formula	case	functional	remark	result
HCHO* → HCO* + H* on Rh(111) precovered with 6.0 Cl/nm²	slab area 1.01 × 10⁻¹⁴ cm² per cell	harmonic transition-state theory on r²SCAN+rVV10//rev-vdW-DF2	the same calculation in rev-vdW-DF2 missed its lab check on clean surfaces' barriers; any barrier to entering the layer is left out; the slab's lower magnetic state isn't used	log10(s_r) at 300 °C, with s_r the reactive sticking coefficient without blocking by the layer 0.0
the reaction Ru(CH2CHCHCH2)(PhEt)* → Ru(PhEt)* + CH2CHCHCH2* on Ru(0001) precovered with 7.5 NH per nm²	1.59 nm² cell, PhEt: ethylbenzene	harmonic transition-state theory on rev-vdW-DF2	this method missed its lab check on clean surfaces' barriers; the layer has a lower arrangement that the search missed; the barrier may be far too high, as the path may not begin at the reactant's lowest pose; a lower path may have been missed; only an estimate, as no saddle converged; may be too fast, as any rise to the separated fragments isn't counted	log10(s_r) at 300 °C, with s_r the reactive sticking coefficient without blocking by the layer -4.9
the reaction Co(CO)3(NO)* → Co(CO)2(NO)* + CO* on Si-terminated CoSi2(111) precovered with 5.4 CH3 per nm²	1.12 nm² cell	harmonic transition-state theory on rev-vdW-DF2	this method missed its lab check on clean surfaces' barriers; the surface itself rearranges; any barrier to entering the layer is left out; may be too fast, as any rise to the separated fragments isn't counted	log10(s_r) at 300 °C, with s_r the reactive sticking coefficient without blocking by the layer -4.5
reaction Ir(Me-amd)(CO)2* → Ir(Me-amd)(CO)* + CO* on Ir(111) precovered with 5.6 CO per nm²	1.61 nm² cell, Me-amd: N,N'-dimethylacetamidinate	harmonic transition-state theory on RPBE//rev-vdW-DF2	the barrier may be too high, as the path starts above the reactants' lowest state; may be too fast, as any rise to the separated fragments isn't counted	log10(s_r) at 300 °C, with s_r the reactive sticking coefficient without blocking by the layer -13.7
the reaction NH3* → NH2* + H* on Mo(321) precovered with 3.6 N(CH3)2 per nm²	1.11 nm² cell	harmonic transition-state theory on r²SCAN+rVV10//rev-vdW-DF2	the same calculation in rev-vdW-DF2 missed its lab check on clean surfaces' barriers; any barrier to entering the layer is left out	log10(s_r) at 300 °C, with s_r the reactive sticking coefficient without blocking by the layer -1.2
reaction NiCp(NO)* → Ni(Cp)* + NO* on Ni-terminated δ-Ni2Si(100) (axes b < a < c) precovered with 2.9 N(CH3)2 per nm²	slab area 1.05 × 10⁻¹⁴ cm² per cell	harmonic transition-state theory on r²SCAN+rVV10//rev-vdW-DF2	the same calculation in rev-vdW-DF2 missed its lab check on clean surfaces' barriers; the barrier may be too high, as the path starts above the reactants' lowest state; the layer rearranges into a higher form than its reference, and a lower one may exist; may be too fast, as any rise to the separated fragments isn't counted	log10(s_r) at 300 °C, with s_r the reactive sticking coefficient without blocking by the layer 0.0
elementary step SiI₃N(C(CH₃)(NCH(CH₃)₂))(CH(CH₃)₂)(ads) → iPr-amd(ads) + SiI₃(ads) on NiSi(010) with Ni/Si termination, indexed with axes b < a < c	iPr-amd: N,N'-diisopropylacetamidinate	harmonic transition-state theory on r²SCAN+rVV10//rev-vdW-DF2	the same calculation in rev-vdW-DF2 missed its lab check on barriers; the surface itself rearranges; a lower path, on which other bonds change too, may exist; only an estimate, as no saddle converged; further bonds break past the saddle	log10 γ at 300 °C, γ = reaction probability per gas-surface collision -2.6
AlCl₃* → AlCl₂* + Cl* elementary reaction on Al-terminated RuAl ((100) facet) with an Cl precoverage of 5.6 per nm²	slab area 1.07 × 10⁻¹⁴ cm² per cell	harmonic transition-state theory on optB88-vdW//rev-vdW-DF2	the same calculation in rev-vdW-DF2 missed its lab check on clean surfaces' barriers; the saddle has no imaginary mode on a rigid slab; the search may have missed a lower arrangement of the layer; any barrier to entering the layer is left out; may be too fast, as any rise to the separated fragments isn't counted	log10(s_r) at 300 °C, with s_r the reactive sticking coefficient without blocking by the layer 0.0